DFT results

| crystal | space group | system | functional | remark | result |
|---|---|---|---|---|---|
| C₂₂H₂₄N₄O₄Zn | P1̄ | O vacancy (V_O), crystallographic site 2i, (x, y, z) = (0.12, 0.82, 0.14) | HSE | - | E(0/2+) - E_VBM 0.64 eV; E_CBM - E(0/2+) 2.22 eV |
| CaY₂ZrO₆ | R3 | F replacing O (F_O), at (0.06, 0.67, 0.27) on the 9b Wyckoff position | r2SCAN with HSE06 band edges | further charges may be stable | zero-phonon line energy E_ZPL for capture of a hole by the defect with charge 0 5.22 eV; relaxation energy E_rel (hole capture, initial charge 0) 1.07 eV; avg. phonon energy (h⁺ capture at q = 0) 67 meV; Huang–Rhys factor (lower bound) for hole capture in the 0 charge state 16.1; classical activation barrier to radiationless hole capture at a centre of charge 0 4.00 eV; vertical emission energy for radiative hole capture by the 0 state 4.14 eV |
| In2SnTe | I-42d | (110) surface, ending in In over SnTe | r2SCAN+rVV10 | - | vertical relaxation of surface indium (negative towards the centre of the slab) -0.62 Å |
| Mg2NbN3 | C2/c | V on Mg's site | r2SCAN with HSE06 band edges | further charges may be stable | emission FWHM at 300 K for hole capture in charge state +1 0.48 eV |
| Sr₂V₀.₇₃₃Ir₀.₂₆₇O₄ | I4/mmm | random substitutional alloy | r2SCAN+U | One of its two starts of the spins gave no result, and may have been far lower, so its energies are only upper limits | energy of mixing -13.3 meV atom⁻¹; mixing enthalpy interaction parameter -0.476 eV per shared site; spin magnetisation per atom 0.07 Bohr magnetons per atom; D_calc 5.84 g/cm^3; volume expansion relative to Vegard's rule -1.1 % |
| BaCaGa₄O₈(110) surface | Imm2 | top layer O, then GaO, from the bulk band edges | r²SCAN | - | electron affinity χ 3.45 eV |
| CuFeCr₄S₈(331) surface | F4̄3m | top layer a half layer of S, then Cr, Fe, a half layer of S, 2 S, 2 Cr (out of 3 Cr) and 2 S, from the bulk band edges | r²SCAN | - | electron affinity χ 5.55 eV |
| yttrium dititanate(111) surface | C2/m | top layer O, then O and Y, from the bulk band edges | r²SCAN | - | electron affinity χ 2.19 eV |
| CuFeSe2 | P-42m | (110) surface, ending in half a plane of FeSe over CuSe | r²SCAN | - | isotropic part of the surface stress tensor (positive for tension) 0.2 N/m |
| samarium(III) bromide(010) surface | Cmcm | top layer Br, then 2 Br | r2SCAN+rVV10 | - | vertical relaxation of surface bromine (negative towards the centre of the slab) 0.01 Å |
| AgGeSeS₂(001) surface | C2/m | top layer S, then Ge | r2SCAN+rVV10 | - | specific surface energy 0.15 J/m² |
| potassium molybdate(100) surface | C2/m | top layer K, then O, 2 O, K and MoO, from the bulk band edges | HSE | - | ionisation energy 5.81 eV |
| α-alumina | - | vacancy–Mg defect pair (V_Al–Mg_Al) | PBE0 | Mg_Al–v_Al(0) can rearrange into a lower defect; Mg_Al–v_Al can rearrange into a lower defect; the host may rearrange around v_Al(+1); v_Al can rearrange into a lower defect | E_bind ((Mg_Al–V_Al)[0] formed from Mg_Al[1-] + V_Al[1+], positive = bound) 0.65 eV |
| Mo₂SeS₃ | P3m1 | F replacing S (F_S), on the 1a site, fractional coordinates 0, 0, 0.37 | HSE | further charges may be stable | E(0/1+) - E_VBM 0.72 eV; E_CBM - E(0/1+) 0.45 eV |
| Cu₂HgGeSe₂S₂(100) surface | C2 | top layer a half layer of Cu, then Se | r²SCAN | - | vertical relaxation of surface copper (negative towards the centre of the slab) -1.10 Å |
| bixbyite indium oxide | - | Sn–C defect pair (Sn_In–C_O) | HSE | - | metastable E(0/1+) - E_VBM 2.31 eV; metastable E_CBM - E(0/1+) 0.29 eV |